At the ωB97M-V//r2SCAN+rVV10 level, Ta(NtBu)(NEt2)3 adsorbed on hydroxylated β-Ga2O3(010), with 5.8 terminal OH and 5.8 bridging OH per nm² (coverage 0.49 per nm², intact) (remark: not checked against measurements; at best metastable, as a reacted form is lower in r2SCAN+rVV10) shows an adsorption energy (negative if bound) of -1.47 eV.
According to r2SCAN+rVV10//rev-vdW-DF2, (CH3)3CNH2 adsorbed on Ru(0001) precovered with 2.0 CH2CHCHCH2 per nm² (1.02 nm² cell) (remark: the same calculation in rev-vdW-DF2 missed its lab check on clean surfaces) has an adsorption energy (negative if bound) of -1.17 eV and a change in adsorption energy from the clean surface (positive if weaker) of 0.48 eV.
According to r2SCAN+rVV10//rev-vdW-DF2, Rh(acac)(CO)2 adsorbed on Rh(211) precovered with 1.7 acac per nm² (1.78 nm² cell, acac: acetylacetonate) (remark: the same calculation in rev-vdW-DF2 missed its lab check on clean surfaces; the slab's lower magnetic state isn't used) has an adsorption energy (negative if bound) of -3.62 eV.
At the rev-vdW-DF2 level, Ru(tmm)(CO)3 adsorbed on Al-terminated RuAl(100) precovered with 5.0 C2H5 per nm² (1.61 nm² cell, tmm: trimethylenemethane) (remark: this method missed its lab check on clean surfaces) shows an adsorption energy (negative if bound) of -0.35 eV.
According to RPBE//rev-vdW-DF2, MoO2(acac)2 adsorbed on Mo(110) precovered with 4.6 NH per nm² (1.75 nm² cell, acac: acetylacetonate) (remark: the same calculation in rev-vdW-DF2 missed its lab check on clean surfaces) has an adsorption energy (negative if bound) of -1.93 eV.
According to HSE06-D3//r2SCAN+rVV10, SiMe3Cl adsorbed on hydroxylated α-Al2O3(0001), with 5.1 terminal OH and 5.1 bridging OH per nm² (coverage 0.73 per nm², intact) (remark: not checked against measurements; at best metastable, as a reacted form is lower in r2SCAN+rVV10) has an adsorption energy (negative if bound) of -0.51 eV.
According to r2SCAN+rVV10//rev-vdW-DF2, SiH3N(CH3)2 adsorbed on Ni-terminated δ-Ni2Si(100) (axes b < a < c) precovered with 22.9 Ni per nm² (1.05 nm² cell) (remark: the same calculation in rev-vdW-DF2 missed its lab check on clean surfaces; may include the slab's own magnetism; a pose with a barely broken bond is lower; an adsorbed state may be short-lived; it may split as it lands) has an adsorption energy (negative if bound) of -2.18 eV.
At the rev-vdW-DF2 level, SiH3N(CH3)2 adsorbed on Si-terminated CoSi2(111) precovered with 2.7 Me-amd per nm² (1.49 nm² cell, Me-amd: N,N'-dimethylacetamidinate) (remark: this method missed its lab check on clean surfaces; an adsorbed state may be short-lived; the layer has a lower arrangement that the search missed) shows an adsorption energy (negative if bound) of -0.42 eV.
At the r2SCAN+rVV10 level, atomic N on the hydroxylated monoclinic ZrO2(001) surface carrying 7.5 bridging OH groups per nm² (coverage 0.93 per nm²) (remark: not checked against measurements; a bond of the surface opens) shows an adsorption energy (negative if bound) of -1.64 eV and an adsorption energy (against half a free N2 molecule) of 3.16 eV.
According to RPBE-D3//r2SCAN+rVV10, Ti(NMe2)4 adsorbed on bare Cu2O(111) (coverage 0.81 per nm², intact) (remark: not checked against measurements; partly dissociated, with a bond stretched by over 18%) has an adsorption energy (negative if bound) of -3.55 eV.
According to rev-vdW-DF2//r2SCAN+rVV10, N2 adsorbed on bare β-Si3N4(0001) (coverage 0.67 per nm², intact) (remark: not checked against measurements; the surface is metastable, as it has a lower form) has an adsorption energy (negative if bound) of -0.51 eV.
At the r2SCAN+rVV10 level, OH adsorbed on hydroxylated wurtzite ZnO(0001), with 5.6 bridging OH per nm² (coverage 0.92 per nm², intact) (remark: not checked against measurements; the program warned about an electronic state; a self-trapped state could be lower; the gap nearly closes, so it's sensitive to the cell and method; the slab has an unscreened polarization field; a bond of the surface opens) shows an adsorption energy (negative if bound) of -1.76 eV.